DFT results

- TiMo5Ge2 [P-4m2], neutral Mo vacancy (next to 2 Ti), 32-atom cell, from the pure elements: HSE (remark: doubtful: it includes the strain energy of another functional's geometry) defect formation energy 2.5 eV
- Hf5Nb3CN7 [No. 6], neutral Nb monovacancy (V_Nb) (site 3 of 3), 32-atom cell, from the pure elements: r²SCAN+SOC (remark: doubtful: it includes the strain energy of another functional's geometry) defect formation energy 0.3 eV
- Hf3InN [No. 63], neutral Hf monovacancy (V_Hf) (15-fold site), 30-atom cell, from the pure elements: r²SCAN defect formation energy 3.0 eV
- Ga3NAs2 [No. 20], neutral As monovacancy (V_As) (site 2 of 2), 24-atom cell, from the pure elements: r²SCAN defect formation energy 2.7 eV
- Na5PuO6 [No. 12], neutral O monovacancy (V_O) (site 1 of 2), 36-atom cell, from the pure elements: GGA-PBEsol defect formation energy 3.5 eV
- cubic CsCdCl3 [No. 221], neutral Cs monovacancy (V_Cs), 40-atom cell, from the pure elements: r²SCAN defect formation energy 6.1 eV
- PdAg3 [No. 194], neutral Ag-on-Pd antisite defect (Ag_Pd), 24-atom cell, Pd-rich: r²SCAN defect formation energy 0.3 eV
- SnSi3Ge4 [No. 6], neutral Sn monovacancy (V_Sn) (site 2 of 2), 32-atom cell, from the pure elements: SCAN+rVV10 (remark: doubtful: it includes the strain energy of another functional's geometry) defect formation energy 2.2 eV